Computed values

compound; symmetry; functional; energy of formation [eV per atom]; lab value
Si2ON2; Cmc21; r2SCAN; -1.83; formation enthalpy -925 kJ/mol, or -1.917 eV/atom (sinoite, 298.15 K)
akimotoite (MgSiO3); R-3; HSE06; -2.83; formation enthalpy -1490 kJ/mol (ilmenite, 298 K)
LaNi3In2; P-62m; r2SCAN; -0.34; -
KCu4Sb2; R-3m; r2SCAN; -0.17; -
TiCuIn; P63/mmc; r2SCAN; -0.15; -
rhombohedral Zr2AsTe2; R-3m, no. 166; vdW-DF3-opt2; -1.04; -
orthorhombic CuCdVO4; Cmcm, no. 63; r2SCAN; -1.79; -
perovskite TbRhO3; -; r2SCAN; -2.46; -